SiH<sub>2</sub>Cl<sub>2</sub> on β-Si<sub>3</sub>N<sub>4</sub>(0001) with 6.0 Cl and 6.0 NH per nm², molecular adsorbate, areal density 0.67 nm⁻² / r²SCAN+rVV10 / net Bader charge on the adsorbate 0.00 e / vacuum level shift on adsorption -0.20 eV
CF2C(O)CC(CF3)O adsorbed on Al/Cu-terminated η2-CuAl(001) (axes b < c < a) / rev-vdW-DF2 / net Bader charge on the adsorbate -2.50 e / work function change on adsorption (one adsorbate per 1.48 nm²) 0.79 eV / highest harmonic wavenumber of the adsorbate 1462 cm-1
CH3C(CH2)CH3 adsorbed on Al-terminated θ-CuAl2(001) precovered with 2.7 (Cp) per nm², surface cell area 1.83 nm² / rev-vdW-DF2 / net Bader charge on the adsorbate -0.01 e / work function change on adsorption -0.05 eV / highest harmonic wavenumber of the adsorbate 3116 cm-1
RhCl3 adsorbed on H-precovered Rh(111) with 11.9 H atoms per nm², 1.01 nm² surface supercell / rev-vdW-DF2 / net Bader charge on the adsorbate -0.63 e / work function change on adsorption 0.26 eV / highest harmonic wavenumber of the adsorbate 270 cm-1